First-principles data

| Crystal | Space group | System | Method | Work function [eV] |
|---|---|---|---|---|
| (01-13)-oriented Zr3C2N surface | P-3m1, #164 | - | DFT (r2SCAN) | 3.30 |
| Nb3C | Pmmn | (210) surface | DFT (r2SCAN) | 3.94 |
| (010)-oriented W4Ta3B2 surface | Cmmm, #65 | - | DFT (r2SCAN) | 5.10 |
| (01-15)-oriented W4V surface | R-3m, #166 | - | DFT (r2SCAN) | 4.81 |
| (11-22)-oriented Tc3ReSc2 surface | P6_3/mmc, #194 | - | DFT (r2SCAN) | 3.92 |
| (0001)-oriented Sc2SbBr2 surface | P-3m1, #164 | - | DFT (r2SCAN) | 3.80 |
| (061)-oriented Pb5Ca surface | Cmmm, #65 | - | DFT (r2SCAN) | 3.68 |
| (110)-oriented Zr2YN3 surface | P4/nmm, #129 | - | DFT (r2SCAN) | 1.87 |
| KBi2 | Fd-3m | (331) surface | DFT (r2SCAN) | 3.09 |
| (111)-oriented BaNa2O surface | P4/nmm, #129 | - | DFT (r2SCAN) | 2.14 |
| Ti3TlN | Pm-3m | (310) surface | DFT (LDA) | 3.84 |
| Ho2Al | Pnma | (101) surface | DFT (r2SCAN) | 3.39 |